First-principles data

amorphous InGaZnO_x (In/Ga/Zn molar ratio 3/1/2), O atom (bonded to 3 In; 2.84 Å from the defect) at an O vacancy holding one H (charge +1; as H on metal; the missing O was bonded to 2 In, 1 Ga and 1 Zn; nearest metals Zn at 1.8 Å, In at 2.0 Å, In at 2.1 Å, Ga at 2.8 Å and Ga at 3.5 Å) | DFT (r2SCAN) (remark: not checked against measurements; a learned potential made the glass; without the cell's charged background, about 0.2 eV higher per unit of positive charge; with the core hole its sign may differ) | initial-state contribution to the O 1s binding energy shift from the average over O atoms in the defect-free film: -0.41 eV | initial-state ΔBE(O 1s) vs. the same atom without the defect: 0.04 eV
50 cation% Zr-substituted m-phase HfO2 (P21/c) with sequential dopant filling of contiguous cation layers stacked along the a direction of the polar phase, Hf16Zr16O64 supercell, zero stress | DFT (r2SCAN) | pseudocubic lattice parameter, shortest axis: 5.133 Å | intermediate edge length of the pseudocubic cell: 5.204 Å | longest cell edge in the pseudocubic setting: 5.312 Å
CHCCH adsorbed on the Ru (10-11) facet | rev-vdW-DF2 (remark: this method missed its lab check) | formation energy w.r.t. CH4(g) + H2(g): 2.20 eV
titanium on the Co sublattice at the Σ11 (113)[1-10] symmetric tilt grain boundary in fluorite CoSi2, 2.13 solutes per nm² of boundary | r2SCAN + Landauer transport (remark: this method missed its lab check on pure metals' clean boundaries; the solute changed the boundary's structure; may not be converged) | additional specific resistance due to the solute: 0.24 fΩ m² | specific resistance: 2.23 fΩ m² | average reflection probability R: 64.1 % | area-normalized Landauer conductance: 0.2878 ×10¹⁵ S/m²
3C-SiC (F-43m), Mo on Si's site, charge +2, no free-carrier scattering, 1e20 defects/cm³ | r2SCAN + T-matrix and Boltzmann transport (remark: this method missed its lab check on dopants that give free carriers; the defect's scattering is probably a little low) | mode-averaged phonon-defect scattering rate at 2 THz with only the interatomic force constants (IFCs) perturbed: 0.18 ns⁻¹ | mode-averaged phonon-defect scattering rate at 3 THz with only the interatomic force constants (IFCs) perturbed: 0.93 ns⁻¹ | mode-averaged phonon-defect scattering rate at 4 THz with only the interatomic force constants (IFCs) perturbed: 2.9 ns⁻¹ | mode-averaged phonon-defect scattering rate at 6 THz with only the interatomic force constants (IFCs) perturbed: 13 ns⁻¹ | mode-averaged phonon-defect scattering rate at 8 THz with only the interatomic force constants (IFCs) perturbed: 47 ns⁻¹ | mode-averaged phonon-defect scattering rate at 12 THz with only the interatomic force constants (IFCs) perturbed: 54 ns⁻¹
Sc2Al intermetallic (P63/mmc, #194) | rev-vdW-DF2 | enthalpy of formation at 298 K (harmonic approximation): -0.366 eV/atom
yttrium-doped wurtzite Al0.75Sc0.25N (8.33% of cation sites), (0001) film, biaxial strain ε = 0%, one Al32Sc12Y4N48 quasirandom cell, no domain walls | DFT (r2SCAN) (remark: the same calculation in r2SCAN+rVV10 missed its lab check) | effective d33 of a film clamped by its substrate, along the film normal: 10.25 pm/V
amorphous InGaZnO4 cooled from the melt at 3 K/ps, O atom (bonded to 4 In at 2.09 to 2.39 Å), defect-free quenched configuration #3 | HSE06 on r2SCAN geometries (remark: such values missed their lab check; a learned potential made the glass) | ¹⁷O NMR quadrupolar coupling parameter C_Q: 2.60 MHz
phosphorus adatom on free-standing single-layer phosphorene | r2SCAN+rVV10 + spin-orbit coupling (remark: such values missed their lab check) | donor level (+/0) above Ev: 0.23 eV | donor ionization energy (+/0): 0.80 eV | (+1/0) transition level referenced to vacuum: -4.96 eV | acceptor ionization energy (0/−): 0.98 eV | acceptor level (0/−) below Ec: 0.05 eV | (0/-1) transition level referenced to vacuum: -4.21 eV
wurtzite GaN (P63mc, #186), boron replacing nitrogen | hybrid DFT (HSE06) (remark: a further charge may be stable) | highest stable defect charge state: 4 e | lowest charge state that is stable: -2 e
GaAl7N8 (Cm), Cr on Al's site, an ordered alloy, on the 4b site with 4 N neighbours at a mean 1.89 Å | hybrid DFT (HSE06) (remark: a charge may not be stable; this method missed its lab check) | highest stable defect charge state: 2 e | lowest charge state that is stable: -2 e
La2Si2O7 in the amorphous state, reaction Si-O + H2O → Si-OH + H-O of one molecule with one Si-O bond, scission of one typical 1.64 Å bond, first shell of attacked Si: 4 O, of departing O: 1 Si + 2 La, O-centered angles involving this bond 95° and 118° | rev-vdW-DF2 on r2SCAN+rVV10 geometries (remark: barely checked against measurements; a learned potential made the glass; other bonds change too; probably about 0.2 eV too low, to judge by coupled cluster on molecules; the search is unsure in glasses with a metal; the highest of 3 saddles; a higher saddle may lie on the way) | saddle-point energy (isolated molecule + pristine glass taken as zero): 1.18 eV